First-principles data

[DFT (r2SCAN)] tetragonal In5LiS4Se4 (P-42m), +2% uniaxial deformation along [110], cell otherwise fixed: electron effective mass = 0.19 m0
[DFT (r2SCAN)] CsK5Sb2 (P3m1): electron effective mass = 0.17 m0
[DFT (r2SCAN)] ZrTiSn2S8 (C2/m): electron effective mass = 0.27 m0
[r2SCAN+D3(BJ)] monoclinic bismuth diselenide (C2/m), -3.6% uniaxial deformation along [010]: electron effective mass = 0.22 m0
[DFT (r2SCAN)] monoclinic C8H6N2S6 (P21/c), under 0.5 GPa pressure: electron effective mass = 0.81 m0
[v2-sregTM] monoclinic AlYCl6 (C2) (remark: doubtful): electron effective mass = 1.37 m0
[hybrid DFT (HSE06)] monoclinic CrPbF4 (C2/m): electron effective mass = 0.55 m0
[hybrid DFT (HSE06)] orthorhombic tungsten trioxide (Pbcn): electron effective mass = 0.40 m0 [experiment: WO3 (P21/c): electron mass 0.9 m_e (298 K, approximate value)]
[r2SCAN+D3(BJ)] monoclinic scandium oxybromide (C2/m), in the ScOI lattice: electron effective mass = 1.80 m0
[DFT (PBEsol)] chalcopyrite silver gallium sulfide (I-42d), +1.6% isotropic strain within the (110) plane: electron effective mass = 0.13 m0
[r2SCAN+D3(BJ)] rhombohedral C5N4 (R3c), +3% isotropic strain within the (11-20) plane (remark: doubtful): electron effective mass = 2.23 m0
[r2SCAN+rVV10] monoclinic C8H6Te2 (P21/c) (remark: doubtful): electron effective mass = 3.40 m0
[rev-vdW-DF2] monoclinic SnBr2I2 (C2/c), under 0.5 GPa pressure: electron effective mass = 0.58 m0
[DFT (PBEsol)] double perovskite strontium aluminum tantalate, (110)-plane biaxial strain: +1.5%, cell clamped out of plane: electron effective mass = 0.81 m0
[hybrid DFT (HSE06)] rhombohedral B5AlN4P2 (R3), +0.5% isotropic strain within the (0001) plane: electron effective mass = 0.70 m0
[DFT (PBEsol)] orthorhombic Hf3Pb2CaO9 (Cmmm), under 4.5 GPa pressure: electron effective mass = 0.55 m0